Simulation summary

When the reaction [C8H17S]* + Hf(NMe2)4 → NMe2* + [C8H17S]Hf(NMe2)3 (Hf(NMe2)4 = tetrakis(dimethylamido)hafnium) at a full inhibitor layer of 1-octanethiol (bound by OctSH + OH* → C8H17S* + H2O; 4.2 per nm²), less one molecule per cell, on amorphous HfO2 surface with an OH density of 6.7 nm⁻² (1.19 nm² supercell, gas pressure 10 Pa) is calculated with transition-state theory on rev-vdW-DF2//r2SCAN+rVV10 (remark: not checked against measurements; from a constrained structure, not a true saddle; one patch of a glass that a learned potential made; the products lie above the transition state; the separated products may be too high; with estimated vibrations), the log10 of the net rate per site in s⁻¹ at 150 °C, for this reaction in the absence of competing ones is -12.5, the log10 of the net rate per site in s⁻¹ at 250 °C, for this reaction in the absence of competing ones is -11.6 and the log10 of the net rate per site in s⁻¹ at 350 °C, for this reaction in the absence of competing ones is -10.9.